Simulation summary

| formula | space group | theory | remark | ΔH$_{mix}$ relative to Cu$_{2}$MnSbS$_{4}$ (I$\bar{4}$2m) and Ag$_{2}$MnSbS$_{4}$ (I$\bar{4}$2m) [meV per atom] |
|---|---|---|---|---|
| MnAgCuSbS$_{4}$ | I$\bar{4}$, no. 82 | HSE | doubtful: the cell and its end members may not have kept one structure | 0.714 |